{"compound": "Cu substituting for Sc at the Σ3 (112)[1-10] symmetric tilt grain boundary in L12 Al3Sc", "system": "0.61 solute atoms per nm²", "method": "r²SCAN", "remark": "not checked against measurements", "lowest segregation energy relative to the same kind of site in bulk Al3Sc (negative if bound) [eV]": -1.48}